Simulation summary

| compound | case | method | remark | zinc-67 quadrupolar coupling C_Q [MHz] |
|---|---|---|---|---|
| amorphous form of InGaZnO4 | Zn atom (bonded to 4 O; 2.34 Å from the defect) at an O vacancy holding one H (charge -1; as H on metal; the missing O was bonded to 1 In and 2 Ga; nearest metals Ga at 1.5 Å, Zn at 1.6 Å, Zn at 2.3 Å, Ga at 2.5 Å and Ga at 3.0 Å) | HSE06 on r2SCAN geometries | such values missed their lab check; a learned potential made the glass; metals trap two of the electrons, and in HSE06 such forms are almost never as stable as charge +1; the sign means little, as η is near 1 | 30.1 |